clean W(110) surface, MoCl5 adsorbed on a full inhibitor layer of butylphosphonic acid (bound by BuPO3H2 → PC4H10O3* + ½ H2; 5.4 per nm²), 10 Pa gas pressure, 1.48 nm² cell by transition-state theory on rev-vdW-DF2//r2SCAN+rVV10 (remark: not checked against measurements; each molecule is taken to wait as the bound ion; the adsorbed precursor is ionized, so this holds only at about one per cell; with estimated vibrations) → log10 of the equilibrium fractional coverage by the intact molecule at 400 °C, ignoring reactions -1.0
atomic O adsorbed on a free monolayer of WS₂, coverage of 0.72 × 10¹⁴ cm⁻² by r2SCAN+rVV10 → shortest bond length between an O atom of the adsorbate and an S atom of the surface 1.47 angstrom
interstitial H near the interface of Hf₀.₅Zr₀.₅O₂/SiO₂ on Si(001), 1.4 Å into the amorphous Hf0.5Zr0.5O2 from interface 3, the second interface of SiO2 with Hf0.5Zr0.5O2, bonded to 1 O at charge +1, bonded to 1 Hf + 1 Zr at charge -1 by HISS (remark: one site in one model; shallow levels aren't counted) → equilibrium charge state at E_F = E_VBM of Si 1 e, stable charge q with the Fermi energy at the bottom of the Si conduction band -1 e
low-density amorphous InGaZnO₄ (5.24 g/cm³), In atom (bonded to 4 O and 1 H; to 5 O without the defect; 1.90 Å from the defect) at an O vacancy holding one H (charge +1; as H on metal; the missing O was bonded to 1 In, 1 Ga and 1 Zn; nearest metals In at 2.1 Å, Zn at 2.4 Å, Ga at 3.3 Å, In at 3.5 Å and Zn at 3.7 Å) by r²SCAN (remark: not checked against measurements; a learned potential made the glass; includes a lasting rearrangement of the glass; without the cell's charged background, about 0.2 eV higher per unit of positive charge; with the core hole its sign may differ) → In 1s binding energy shift in the initial-state approximation, relative to the In mean in the pristine film 0.59 eV, initial-state indium 1s core-electron binding energy minus that of the same atom without the defect 0.39 eV
α-Al₂O₃, V_Al, direction-averaged, q = -3, n_def = 1e20 cm⁻³, carrier-phonon scattering not included by r2SCAN + T-matrix and Boltzmann transport (remark: this method missed its lab check on dopants that give free carriers; the defect's scattering is probably a little low; the change in the bonds probably reaches beyond the atoms calculated; a lower structure may have been missed; this charge state may not be the stable one) → lattice thermal conductivity reduction at 300 K 25 %, defect-induced thermal resistivity at 300 K 8.3 m K/kW
interstitial O₂ in an amorphous In–Ga–Zn oxide with atomic ratio In:Ga:Zn = 3:1:2, site bordering a void, geometry at charge 0: spin-triplet O₂, both O atoms without metal bonds by r²SCAN (remark: a learned potential made the glass; not checked against measurements, and a related check on crystals missed; one site in one model; in a larger cell the conduction band may take its electrons; includes a lasting rearrangement of the glass) → E_CBM - E(0/-2) 0.51 eV
4H-SiC, Si interstitial, 4H polytype, charge +3, spin 1/2, about C3v symmetry, nucleus: Si with 4 C at 1.83 to 2.06 Å and 1 Si at 2.36 Å, 2.36 Å from the atom with the most spin, mean of 3 alike by DD-PBE0 on HSE06 geometries (remark: this charge is never the stable one; the isotropic part lacks core polarization) → isotropic hyperfine interaction with the ²⁹Si nucleus -50.7 MHz, axial component b of the ²⁹Si hyperfine tensor (A∥ = a + 2b) 0.29 MHz
the Σ7 (41-50) twin boundary in WC-type WC by r2SCAN + Landauer transport (remark: this method missed its lab check on pure metals' clean boundaries) → area-normalized resistance 7.63 fΩ m², mean reflection coefficient for electrons 67.2 %, area-normalised Landauer conductance, G/A 0.08814 ×10¹⁵ S/m²
clean Co(0001) surface, reaction Hf(NMe2)4 → C8H23HfN4* + H* (by C-H scission; Hf(NMe2)4 = tetrakis(dimethylamido)hafnium) at a full inhibitor layer of (dimethylamino)trimethylsilane (bound by SiMe3(NMe2) → SiC5H14N* + ½ H2; 2.0 per nm²), in-plane cell area 1.47 nm² by r2SCAN+rVV10 (remark: an unconfirmed saddle; the inhibitors move aside, over an unknown barrier) → Bader charge of the reacting Co atom at the transition state 0.12 e, Bader charge of the reacting C atom at the transition state 0.24 e, Bader charge of the reacting H atom at the transition state -0.22 e
w-AlN, Ce substitutional on Al by G0W0 from r2SCAN + r2SCAN relaxation energies (remark: less sure for a partly filled d or f shell; the host's gap may be too narrow; a doubtful quasiparticle; not converged with the cell's size; not checked against measurements) → E(+1/0) - E_VBM 2.93 eV
dissociation of adsorbed RuO₄ into adsorbed RuO₃ and O on Si-precovered Ru(0001) (11.8 Si atoms per nm²), slab cell with a surface area of 1.02 nm² by harmonic transition-state theory on rev-vdW-DF2 (remark: this method missed its lab check on clean surfaces' barriers; the layer has a lower arrangement that the search missed; the barrier may be too high, as the path starts above the reactants' lowest state; the saddle has no imaginary mode on a rigid slab; the surface itself rearranges; the layer rearranges into a lower form than its reference; may be too fast, as any rise to the separated fragments isn't counted) → log₁₀ of the surface reaction probability per collision from the gas phase at 300 °C 0.0
PtSi (space group #62), unsupported Ø 0.74 nm nanowire with [100] axial orientation, made, Pt₈Si₈ per period, 16 atoms in total by PBEsol on rescaled r2SCAN geometries (remark: partly reconstructed from the ideal cut) → smearing-broadened DOS(E_F) for an in-gap Fermi level 0.153 states/(eV atom)
gaseous MnCp(C2Me2)(CO)2, C2Me2: 2-butyne by PBE0-D3(BJ) → dipole moment of the molecule, μ 3.02 D, orbital energy of the HOMO -5.73 eV, calculated HOMO-LUMO separation 5.43 eV, E_ZPVE 498.5 kJ mol⁻¹, standard entropy S° at 298 K 498 J/(mol K), strongest IR band position (harmonic) 2075 cm⁻¹
amorphous form of AlF₃, reaction Al* + F* + H(Me2amd)(g) → Al(Me2amd)* + HF(g) (Me2amd = N,N'-dimethylacetamidinate) at a top Al atom (originally bonded to 5 F), 1.39 nm² slab cell by RPBE//r2SCAN+rVV10 (remark: not checked against measurements; one site of one small amorphous model) → reaction energy of the ligand's uptake 0.42 eV
low quartz (SiO₂), interstitial Fe atom, total magnetic moment 3 μB for q = -1 and 2 μB for q = -2, metastable configuration at q = -1 by HISS (remark: such values missed their lab check) → photoluminescence linewidth at 0 K for recombination of a valence-band hole with the defect in charge state -2 0.54 eV
SiGe (space group #216), Si primary knock-on atom (PKA), E_PKA = 15.7 eV, single run, coordination 4 Ge, 144-atom box, 0 K, recoil angle ≈3° to [111] and 3° to a PKA-to-neighbor bond vector, impact parameter b = 0.1 Å for Ge 2.4 Å ahead by r2SCAN molecular dynamics → PKA displacement at t = 37.57 fs 0.35 angstrom, PKA displacement at t = 55.49 fs 1.15 angstrom, PKA displacement at t = 84.36 fs 2.24 angstrom, PKA displacement at t = 123.77 fs 2.32 angstrom, PKA displacement at t = 185.4 fs 0.09 angstrom, PKA displacement at t = 278.72 fs 2.44 angstrom